With r²SCAN, we obtain for manganese mononitride [I4/mmm, no. 139] a bulk modulus of 200 GPa.
With PBEsol, we obtain for Cr$_2$TaNbC$_4$ [Imma, no. 74] (Imma order with 62% unlike pairs) (remark: not the ground state) a calculated band gap of 0.00 eV.
With HSE06+D3, we obtain for trigonal Se [P3121] (+1.5% shear strain between [11-20] and [0001]) an onset of strong absorption (10 per μm) of 2.597 eV, a reflectance at 589 nm of 24.30 %, a refractive index at 589 nm of 2.945, an extinction coefficient at 589 nm of 0.000, a refractive index at 193 nm of 1.894 and an extinction coefficient at 193 nm of 0.965. Measurements on unstrained Se (trigonal, P3121) find a refractive index of 3 (middle principal value).
Calculations on cinnabar-type mercury selenide [P3$_2$21, no. 154] (on the lattice of HgS) with GW (G0W0 from PBE) yield a calculated smallest direct gap of 1.145 eV. Experiment gives unstrained HgSe (F-43m) a band gap of 0.0 eV (zero-gap material).
Calculations on C$_{28}$H$_{16}$N$_2$ [C2/c, no. 15] with r2SCAN+D3(BJ) (remark: doubtful) yield a mean electron mass of 4.12 electron masses.
With PET-OMAD-S (machine-learned potential), we obtain for LuPt$_7$ [Fm$\bar{3}$m, no. 225] a longitudinal speed of sound in a polycrystal of 3.823 km/s, a transverse speed of sound in a polycrystal of 1.753 km/s and an elastic Debye temperature of 235.1 K.
With r²SCAN, we obtain for Mo$_2$Au [I4/mmm, no. 139] (at 20 GPa) a lattice constant a of 2.624 Å, a lattice constant c of 13.10 Å, a density of 14.32 g/cm³, a mean distance to the nearest neighbour of 2.624 Å, a shortest distance from Au to its first shell of neighbours of 2.624 Å and a longest distance from Au to its first shell of neighbours of 2.859 Å.
With r2SCAN+D3(BJ)-ATM, we obtain for Sr$_5$Cd [P4/mmm, no. 123] a volume of 47.4 Å³ per atom.
Calculations on 1T-hafnium diselenide [P$\bar{3}$m1, no. 164] with GW (G0W0 from PBE) yield a calculated band gap of 1.28 eV. When it is measured, the band gap is 1.13 eV (CdI2 type, indirect, optical absorption).
With SevenNet-0 (machine-learned potential), we obtain for Pt$_5$Cu [P$\bar{6}$m2, no. 187] an elastic constant C44 of 35.00 GPa, a Poisson's ratio (Hill average) of 0.403, a longitudinal speed of sound in a polycrystal of 3.921 km/s, a transverse speed of sound in a polycrystal of 1.581 km/s and an elastic Debye temperature of 215.3 K.
With r²SCAN, we obtain for Ca2Ni6SnC [R-3m] (+1.2% biaxial strain in the (0001) plane) a volume of 15.2 Å³ per atom.
Calculations on SrPb2Te3 [P-3m1] with SCAN+rVV10 yield a hole mass (harmonic mean over directions) of 0.238 m_e.